Computed values

ZnLi3Ir8Ge4 in I4/mmm, No. 139
functional: mBEEF
DOS within ~0.4 eV of EF: 0.226 states/eV per atom

In2ZrHf3C2 in P-6m2, No. 187
functional: BEEF-vdW
DOS within ~0.4 eV of EF: 0.308 states/eV per atom

Cr2C (dichromium carbide) in Fddd, No. 70, biaxially strained by -4.5% in the (001) plane
functional: r²SCAN
DOS within ~0.4 eV of EF: 0.701 states/eV per atom
half-trace of the in-plane stress tensor (compression negative): -35.69 GPa

Si6C5Sn in P3m1, No. 156, at 1 gigapascals
functional: vdW-DF-C09
DOS within ~0.4 eV of EF: 0.245 states/eV per atom